{"formula": "Ni3Pd", "case": "(111)-oriented film, approx. thickness 8 Å, Au instead of the outermost Ni", "xc": "DFT (PBE)", "mean NN distance [Å]": 2.518, "out-of-plane distance between the outermost atoms [Å]": 7.667, "shortest interatomic distance between a substituted site and the remainder of the film [Å]": 2.716}
{"formula": "HfRhGa", "sg": "P-62m", "case": "(10-10) slab, 18.8-Å-thick slab", "xc": "DFT (PBE)", "mean NN distance [Å]": 2.652, "z_max − z_min of the slab's atomic positions [Å]": 17.07, "shortest nearest-neighbor distance [Å]": 2.589}
{"formula": "InGaS3", "sg": "R3c", "case": "(11-20) slab, 6.4-Å-thick slab", "xc": "r2SCAN meta-GGA", "mean NN distance [Å]": 2.317, "z_max − z_min of the slab's atomic positions [Å]": 5.765, "shortest nearest-neighbor distance [Å]": 2.196}
{"formula": "TaWN2", "sg": "Imm2", "case": "(100) slab, 4.4-Å-thick slab", "xc": "DFT (PBE)", "mean NN distance [Å]": 2.104, "z_max − z_min of the slab's atomic positions [Å]": 2.786, "shortest nearest-neighbor distance [Å]": 2.064}
{"formula": "Ti3CoPd2Ge3", "sg": "Amm2", "case": "(010) slab, 11.5-Å-thick slab", "xc": "DFT (PBE)", "mean NN distance [Å]": 2.514, "z_max − z_min of the slab's atomic positions [Å]": 9.912, "shortest nearest-neighbor distance [Å]": 2.401}
{"formula": "Cd2ZnTe3", "sg": "Imm2", "case": "(010) slab, 13.5-Å-thick slab", "xc": "DFT (PBEsol)", "mean NN distance [Å]": 2.683, "z_max − z_min of the slab's atomic positions [Å]": 11.50, "shortest nearest-neighbor distance [Å]": 2.605}
{"formula": "scandium oxide (Sc2O3)", "sg": "R-3c", "case": "(0001) slab, 4.8-Å-thick slab", "xc": "r2SCAN meta-GGA", "mean NN distance [Å]": 1.956, "z_max − z_min of the slab's atomic positions [Å]": 3.436, "shortest nearest-neighbor distance [Å]": 1.918}
{"formula": "rutile (titanium dioxide)", "case": "(110) slab, 6.5-Å-thick slab", "xc": "r2SCAN meta-GGA", "mean NN distance [Å]": 1.847, "z_max − z_min of the slab's atomic positions [Å]": 5.965, "shortest nearest-neighbor distance [Å]": 1.767}